single Au adatom on clean NiSi(010) (Pnma setting with b as the shortest axis); transition-state theory on rev-vdW-DF2 with r²SCAN+rVV10's prefactor (remark: the same calculation in r2SCAN+rVV10 missed its lab check on barriers; the thin slab distorts; the surface is metastable, as it has a lower form); rate per path of hopping in the second easiest direction (25 °C): 2.3e-07 s⁻¹; rate per path of hopping in the second easiest direction (100 °C): 0.0015 s⁻¹; rate per path of hopping in the second easiest direction (250 °C): 32 s⁻¹; rate per path of hopping in the second easiest direction (400 °C): 8100 s⁻¹
Au/AlN(101̄0) (single adatom, bare surface); transition-state theory on r²SCAN+rVV10 (remark: this method missed its lab check on barriers); rate per path of hopping in the second easiest direction (25 °C): 0.82 s⁻¹; rate per path of hopping in the second easiest direction (100 °C): 280 s⁻¹; rate per path of hopping in the second easiest direction (250 °C): 220000 s⁻¹; rate per path of hopping in the second easiest direction (400 °C): 9e+06 s⁻¹
a single P adatom on bare InP(110); transition-state theory on PBEsol with r²SCAN+rVV10's prefactor (remark: the same calculation in r2SCAN+rVV10 missed its lab check on barriers); rate per path of hopping in the second easiest direction (25 °C): 0.034 s⁻¹; rate per path of hopping in the second easiest direction (100 °C): 28 s⁻¹; rate per path of hopping in the second easiest direction (250 °C): 58000 s⁻¹; rate per path of hopping in the second easiest direction (400 °C): 4e+06 s⁻¹
a single Ge adatom on bare Si(100), with buckled dimers (p(2×2)); transition-state theory on r²SCAN+rVV10 (remark: this method missed its lab check on barriers; the search for paths was incomplete; a lower route may have been missed; probably depends on the cell's size; assumes that the spin changes freely along the path); rate per path of hopping in the second easiest direction (25 °C): 0.0013 s⁻¹; rate per path of hopping in the second easiest direction (100 °C): 2.0 s⁻¹; rate per path of hopping in the second easiest direction (250 °C): 8700 s⁻¹; rate per path of hopping in the second easiest direction (400 °C): 900000 s⁻¹
Al/GaN(101̄0) (single adatom, bare surface); transition-state theory on rev-vdW-DF2 with r²SCAN+rVV10's prefactor (remark: the same calculation in r2SCAN+rVV10 missed its lab check on barriers; the prefactor is assumed, and may be tenfold off); rate per path of hopping in the second easiest direction (25 °C): 5.3e-13 s⁻¹; rate per path of hopping in the second easiest direction (100 °C): 5.2e-08 s⁻¹; rate per path of hopping in the second easiest direction (250 °C): 0.026 s⁻¹; rate per path of hopping in the second easiest direction (400 °C): 37 s⁻¹